DFT results

the reaction Si3H8* → SiH3SiH2* + SiH3* on Ni-terminated δ-Ni2Si(100) (axes b < a < c) precovered with 2.9 CH2CHCH2 per nm² (simulation cell of 1.05 nm² in the surface plane) was studied in r²SCAN+rVV10//rev-vdW-DF2 (remark: the same calculation in rev-vdW-DF2 missed its lab check on clean surfaces' barriers; the layer rearranges into a higher form than its reference, and a lower one may exist; an adsorbate has partly split), where its reverse activation barrier from the separately adsorbed products equals 1.60 eV.